With r²SCAN, we obtain for Hf$_{3}$Co$_{3}$Cu$_{4}$ [P3m1] a near-Fermi-level density of states (DOS, window half-width ≈ 0.2 eV) of 0.742 states/eV per atom, a spin polarization near the Fermi level of -36.29 % and a largest local magnetic moment (spin contribution) of 1.986 μB.
Calculations on Hf$_{2}$Rh$_{4}$NiPd [Cmmm] with r²SCAN yield a near-Fermi-level density of states (DOS, window half-width ≈ 0.2 eV) of 0.892 states/eV per atom.
Calculations on Nb$_{4}$Ag [Fmmm] with PBEsol yield a near-Fermi-level density of states (DOS, window half-width ≈ 0.2 eV) of 0.851 states/eV per atom.
Calculations on Sn$_{4}$CGe$_{3}$ [P3m1] with rev-vdW-DF2 (remark: doubtful) yield a near-Fermi-level density of states (DOS, window half-width ≈ 0.2 eV) of 0.264 states/eV per atom.
With HSE06, we obtain for Au$_{4}$MnTe$_{4}$ [I$\bar{4}$2m] a near-Fermi-level density of states (DOS, window half-width ≈ 0.2 eV) of 0.367 states/eV per atom, a spin polarization near the Fermi level of 17.70 % and a largest local magnetic moment (spin contribution) of 4.538 μB.
With HSE12s+SOC, we obtain for tetragonal TiIr a near-Fermi-level density of states (DOS, window half-width ≈ 0.2 eV) of 0.595 states/eV per atom and a mean magnitude of the group velocity on the Fermi surface of 5.489 10⁵ m/s.
With TPSS, we obtain for MnIrCoPb [F$\bar{4}$3m] a near-Fermi-level density of states (DOS, window half-width ≈ 0.2 eV) of 0.315 states/eV per atom, a mean magnitude of the group velocity on the Fermi surface of 5.879 10⁵ m/s, a spin polarization near the Fermi level of 66.17 % and a largest local magnetic moment (spin contribution) of 3.481 μB.
With r2SCAN-L, we obtain for Pt2AlSi [P21/m] a near-Fermi-level density of states (DOS, window half-width ≈ 0.2 eV) of 0.219 states/eV per atom.